First-principles data

Q: What does r2SCAN+rVV10 give for the band of the C-O stretch of CO bonded to W (the lower in wavenumber of 2 such; 2 modes per cell) at the reacting site after the step W(CO)6 → W(CO)5* + CO* on pristine Ru(0001) (1.0 nm² supercell) (remark: such values missed their lab check in r2SCAN+rVV10; the product may have lower forms)?
A: The harmonic wavenumber of the band's lowest mode is 2040 cm-1 and the harmonic wavenumber of the band's highest mode is 2057 cm-1.

Task: estimate the r2SCAN+rVV10 result for one Nb atom on free-standing monolayer 1T-PtSe2 with two Se vacancies, one in each face and as close as they can be (at the transition state for passing through).
Answer: distance from the sheet's mid-plane 0.07 Å, Bader charge of Nb 1.53 e, Hirshfeld moment of Nb 0.55 μB, net spin moment 1 μB, shortest Nb-Pt distance 2.38 Å and shortest Nb-Se distance 2.64 Å

Task: estimate the DD-r2SCAN result for Hᵢ–Y_Hf in ferroelectric orthorhombic HfO₂ (most stable configuration of each charge state) (remark: the supercell may bias an open shell's anisotropy; not checked against measurements).
Answer: lowest principal value of the elastic dipole (positive if it expands the crystal) (charge +1, Fermi level at the valence band top) 10.0 eV, middle principal value of the elastic dipole (positive if it expands the crystal) (charge +1, Fermi level at the valence band top) 13.6 eV and highest principal value of the elastic dipole (positive if it expands the crystal) (charge +1, Fermi level at the valence band top) 15.1 eV

Task: estimate the HSE06 on r2SCAN geometries result for a Zn atom (bonded to 3 O and 1 H; to 3 O without the defect; 1.80 Å from the defect) at an O vacancy holding one H (charge -1; as H on metal; the missing O was bonded to 4 Zn; nearest metals Zn at 1.6 Å, Zn at 1.8 Å, Zn at 1.8 Å, Zn at 2.5 Å and Zn at 3.4 Å) in amorphous gallium-zinc oxide (1:5 Ga:Zn) (remark: such values missed their lab check; a learned potential made the glass; metals trap two of the electrons, and in HSE06 such forms are almost never as stable as charge +1).
Answer: quadrupole coupling C_Q of ⁶⁷Zn 21.5 MHz

Task: estimate the DD-PBE0 on HSE06 geometries result for Be on Si's site next to Ti on Si's site in 4H-SiC (P63mc) (4H polytype, charge 0, spin 1, on the hexagonal site of Si and the quasi-cubic site of Si, about Cs symmetry, nucleus: C with 4 Si at 1.89 to 1.90 Å, 3.01 Å from the atom with the most spin, mean of 2 alike).
Answer: isotropic ¹³C hyperfine coupling a 3.87 MHz, axial ¹³C hyperfine coupling b (A∥ = a + 2b) 3.92 MHz and net spin on the atom (in its Voronoi cell) 0.070 electrons

Task: estimate the r2SCAN ΔSCF result for La_Zr–Ga_Zr in monoclinic ZrO₂ (P2₁/c, monoclinic) (charge -2, atom: O with 3 Zr at 2.03 to 2.13 Å, 2.9 Å from the defect) (remark: such values missed their lab check).
Answer: core-level O 1s binding-energy shift (relative to the same site in the perfect crystal) -1.06 eV, core-level O 1s binding-energy shift (relative to the mean over O's sites in the perfect crystal) -0.84 eV, initial-state part of the O 1s shift (relative to the same site in the perfect crystal) -1.07 eV and final-state (screening) part of the O 1s shift (relative to the same site in the perfect crystal) 0.01 eV

Q: What does optB88-vdW//rev-vdW-DF2 give for the reaction CC(O)CCHO* + O* → CC(O)CCO* + OH* on Ir(100) (remark: the same calculation in rev-vdW-DF2 missed its lab check; a much lower path may exist)?
A: The activation barrier from the separately adsorbed reactants is 1.40 eV.

Q: What does r2SCAN ΔSCF give for Hᵢ–Si_Y in bixbyite Y₂O₃ (charge +2, on the Y site with 6 O at 2.25 to 2.33 Å, atom: Si with 4 O at 1.68 to 1.69 Å, part of the defect) (remark: such values missed their lab check; the frozen core may make Si's shifts 10 to 20% too large)?
A: The core-level Si 2p binding-energy shift (relative to Si on Y's site at charge +1) is 0.25 eV, the initial-state part of the Si 2p shift (relative to Si on Y's site at charge +1) is 0.24 eV and the final-state (screening) part of the Si 2p shift (relative to Si on Y's site at charge +1) is 0.01 eV.

Q: What does r2SCAN give for the Sb_N defect in wurtzite AlN (N↑ − N↓ equivalent to 1 μB at q = +1 and 0 μB at q = 0) (remark: the carrier changes its orbital on the way; from an extrapolated curve; such barriers missed their lab check, and real ones can be far lower)?
A: The classical capture barrier from the configuration-coordinate curves (hole capture at charge 0) is 0.26 eV.

Task: estimate the r2SCAN result for V at an Mo site in a-MoN (mean value over the sites sampled) (remark: not checked against measurements; a learned potential made the glass).
Answer: substitution energy (against bulk V and bulk Mo) -1.24 eV

Task: estimate the LAK on r2SCAN geometries result for an O atom (bonded to 2 Ga and 1 Zn at 1.85 to 1.88 Å) (the lower in coupling of 2 such) in amorphous gallium-zinc oxide (2:1 Ga:Zn) (melt-quench model no. 8, without defects) (remark: such values missed their lab check; a learned potential made the glass).
Answer: quadrupole coupling C_Q of ¹⁷O 4.24 MHz

Q: What does harmonic transition-state theory on r2SCAN+rVV10//rev-vdW-DF2 give for the reaction CHCHCHCHC* → CHCHCHC* + CH* on Al/Cu-terminated η2-CuAl(001) (axes b < c < a) (remark: the same calculation in rev-vdW-DF2 missed its lab check on barriers)?
A: The log10 of the forward rate constant in s⁻¹ (200 °C) is -3.7, the log10 of the forward rate constant in s⁻¹ (300 °C) is -0.8, the log10 of the forward rate constant in s⁻¹ (400 °C) is 1.2 and the log10 of the backward rate constant in s⁻¹ (300 °C, per site at unit coverages) is 1.3.

Q: What does r2SCAN+rVV10//rev-vdW-DF2 give for BH2 adsorbed on Mo(110) precovered with 2.7 N(CH3)2 per nm² (1.12 nm² cell) (remark: the same calculation in rev-vdW-DF2 missed its lab check on clean surfaces)?
A: The formation energy (against BH3(g) and H2(g)) is -2.74 eV and the change in adsorption energy from the clean surface (positive if weaker) is -0.09 eV.

Task: estimate the RPBE result for Ru on the W site at the coincidence interface between tetragonal WSi₂(110) and Ti-terminated TiN(111) (0.71 nm² of interface per solute atom, surface cell ratio 4:9, relative rotation 0.2°, residual TiN strain 1.2% / 0.4%) (remark: the same calculation in r2SCAN missed its lab check; an idealized interface, with no sites tried inside the TiN; the conductor would break within itself first).
Answer: Rice-Wang change in the work of separation per solute atom (negative if embrittling) (solute on the TiN fracture surface) 1.92 eV

Task: estimate the HSE06 result for Hᵢ–Mg_Al in rhombohedral perovskite LaAlO₃ (most stable configuration of each charge state) (remark: rough, as the host's stress is far from linear; not checked against measurements).
Answer: relaxation volume (charge +1, Fermi level at the valence band top) 11.2 Å³ and relaxation volume (charge +1, Fermi level at the conduction band bottom) 9.7 Å³

Q: What does PBEsol on HSE06 geometries give for Al on La's site next to interstitial H in hexagonal La2O3 (P-3m1) (charge 0, spin 1/2, about C1 symmetry, nucleus: O with 4 La at 2.33 to 2.39 Å, 2.39 Å from the atom with the most spin) (remark: this charge is never the stable one; the cell is far too small for this state)?
A: The isotropic ¹⁷O hyperfine coupling a is -0.14 MHz, the axial ¹⁷O hyperfine coupling b (A∥ = a + 2b) is -3.07 MHz, the quadrupole coupling eQVzz/h of ¹⁷O is 0.77 MHz and the net spin on the atom (in its Voronoi cell) is 0.065 electrons.

Task: estimate the r2SCAN result for Al on Si's site with added H near the interface of nitrided SiO2 on the polar faces of 4H-SiC (0.5 Å into the 4H-SiC from interface 1 (4H-SiC Si face (0001), SiO₂ nitrided)) (remark: one site in one model; its depth differs with its charge; not checked against measurements).
Answer: binding energy (positive if bound) relative to a free H atom (Fermi level at the VBM of 4H-SiC) 4.24 eV and binding energy (positive if bound) relative to a free H atom (Fermi level at mid-gap of 4H-SiC) 2.93 eV

Q: What does rev-vdW-DF2 give for CH2C(C)CH2 adsorbed on Al-terminated D023-ZrAl3(110) (remark: this method missed its lab check)?
A: The formation energy (against CH4(g) and H2(g)) is 4.03 eV.

Q: What does RPBE on rescaled r2SCAN geometries give for S migration by the interstitial mechanism in TaC (Fm-3m) (at rest S takes a site of C and pushes that atom out) (remark: not checked against measurements; the small cell strains the interstitial, raising its energy; the small cell strains the saddle, raising its energy)?
A: The migration barrier for diffusion in three dimensions (without zero-point energy) is 2.78 eV and the migration barrier for diffusion in three dimensions (with zero-point energy from r2SCAN) is 2.78 eV.

Task: estimate the LDA result for Pca2₁ HfO₂ with Sr on 3.12% and Nb on 6.25% of the cation sites (zero stress, one Hf₂₉Nb₂SrO₆₄ special quasirandom structure (SQS)).
Answer: mean static permittivity (at fixed strain) 22.3, static permittivity along the long axis a (at fixed strain) 20.1, static permittivity along b (at fixed strain) 25.0 and static permittivity along the polar axis c (at fixed strain) 21.8

Task: estimate the HSE06 result for O vacancy with added F near the amorphous SiO₂/amorphous InGaZnO₄ interface (model 2) (at a depth of 5.7 Å in amorphous SiO₂ from interface 2) (remark: one site in one model; a lower state of another sort isn't counted; not checked against measurements).
Answer: binding energy (positive if bound) relative to a free F atom (Fermi level at the VBM of amorphous InGaZnO4) 4.09 eV and binding energy (positive if bound) relative to a free F atom (Fermi level at mid-gap of amorphous InGaZnO4) 5.41 eV

Q: What does PBEsol on r2SCAN geometries give for the Moᵢ defect in tetragonal IrO₂ (P4₂/mnm, tetragonal) (remark: not checked against measurements)?
A: The solution energy (against bulk Mo) is 2.59 eV.

Task: estimate the HISS result for Hf_Ga near the a-HfO₂/a-InGaZnO₄ interface (4-coordinated site (all O) in amorphous InGaZnO₄, 6.1 Å away from interface 1) (remark: one site in one model; shallow levels aren't counted).
Answer: stable charge across the gap of amorphous InGaZnO4 1 e

Q: What does r2SCAN give for Hᵢ–Y_Ti in anatase TiO₂ (I4₁/amd, tetragonal) (charge 0, C1 but nearly Cs symmetry, local vibrational mode: the 2nd highest of 2, a bend or wag of H across its bond to O)?
A: The isotope shift of the harmonic wavenumber (¹⁸O in place of ¹⁶O at an O 0.97 Å from the defect's H) is -2.0 cm-1.